Task: estimate the rev-vdW-DF2 result for breakdown of CH3N(CH)CH2 already adsorbed on platinum (111) into CH3NCH2* and CH*.
Answer: C–N distance in the transition state, breaking bond 2.37 Å, abs(ν_imag) at the TS, rigid slab 214 cm-1, net Bader charge on the adsorbate in the activated complex -0.13 e and ΔZPE‡ (forward) -0.14 eV